Simulation summary

monoclinic Te4S in No. 5 (temperature: 300, bands: hse06, carriers: electrons, doping: 19) was studied in AMSET without the carriers' screening of phonons (r2SCAN's bands fitted to HSE06's, with spin-orbit coupling), where its Seebeck coefficient calculated with AMSET at room temperature and an electron concentration of 10¹⁹ cm⁻³ equals -251 μV/K, its maximum n-type power factor at room temperature (AMSET) equals 12.1 μW/(cm K²), its (S²σ)_max along the best-performing axis (n-type, T = 300 K, AMSET) equals 13.5 μW/(cm K²), its ratio of the maximum n-type power factor along the best axis to the worst-axis power factor at the same carrier concentration (AMSET, 300 K) equals 1.4 and its zT_max (n-type, 300 K, assumed κ_lat) equals 0.30.

orthorhombic Ag2PdO2 in No. 71 (temperature: 300, bands: hse06, carriers: electrons, doping: 19) was studied in AMSET without the carriers' screening of phonons (r2SCAN's bands fitted to HSE06's, with spin-orbit coupling), where its Seebeck coefficient calculated with AMSET at room temperature and an electron concentration of 10¹⁹ cm⁻³ equals -233 μV/K, its maximum n-type power factor at room temperature (AMSET) equals 3.2 μW/(cm K²), its (S²σ)_max along the best-performing axis (n-type, T = 300 K, AMSET) equals 4.5 μW/(cm K²), its ratio of the maximum n-type power factor along the best axis to the worst-axis power factor at the same carrier concentration (AMSET, 300 K) equals 1.9 and its zT_max (n-type, 300 K, assumed κ_lat) equals 0.09.

Within AMSET without the carriers' screening of phonons (r2SCAN's bands fitted to HSE06's, with spin-orbit coupling), tetragonal Hf3Co2Cu2Sb4 in No. 115 (temperature: 300, bands: hse06, carriers: electrons, doping: 19) is found to have a Seebeck coefficient calculated with AMSET at room temperature and an electron concentration of 10¹⁹ cm⁻³ of -264 μV/K.

Within AMSET without the carriers' screening of phonons (r2SCAN's bands fitted to HSE06's, with spin-orbit coupling), triclinic CaCo4Sn2Sb10 in No. 1 (temperature: 300, bands: hse06, carriers: electrons, doping: 19) is found to have a Seebeck coefficient calculated with AMSET at room temperature and an electron concentration of 10¹⁹ cm⁻³ of -323 μV/K, a maximum n-type power factor at room temperature (AMSET) of 65.7 μW/(cm K²), a (S²σ)_max along the best-performing axis (n-type, T = 300 K, AMSET) of 89.4 μW/(cm K²), a ratio of the maximum n-type power factor along the best axis to the worst-axis power factor at the same carrier concentration (AMSET, 300 K) of 2.1 and a zT_max (n-type, 300 K, assumed κ_lat) of 0.84.

tetragonal GaGeSbO6 in No. 102 (temperature: 300, bands: hse06, carriers: electrons, doping: 19) was studied in AMSET (r2SCAN's bands fitted to HSE06's, with spin-orbit coupling), where its Seebeck coefficient calculated with AMSET at room temperature and an electron concentration of 10¹⁹ cm⁻³ equals -115 μV/K, its maximum n-type power factor at room temperature (AMSET) equals 3.9 μW/(cm K²), its (S²σ)_max along the best-performing axis (n-type, T = 300 K, AMSET) equals 4.4 μW/(cm K²), its ratio of the maximum n-type power factor along the best axis to the worst-axis power factor at the same carrier concentration (AMSET, 300 K) equals 1.3 and its zT_max (n-type, 300 K, assumed κ_lat) equals 0.11.